{"compound": "Fe3Co3Si2", "space_group": "R3m", "method": "r2SCAN+DMFT at 600 K with a fixed double counting, paramagnetic, with an assumed rate for phonons", "ρ(T = 600 K) calculated within DMFT [μΩ·cm]": 173, "thermopower S (DMFT, PM phase, 600 K) [μV K⁻¹]": -37}
{"compound": "Ba2SrTeO6", "space_group": "No. 148", "method": "r2SCANh", "high-frequency dielectric constant ε∞": 3.51, "frequency of the lowest-lying optic mode at the zone centre [cm^-1]": 39, "maximum zone-center phonon frequency with LO-TO splitting [cm^-1]": 745}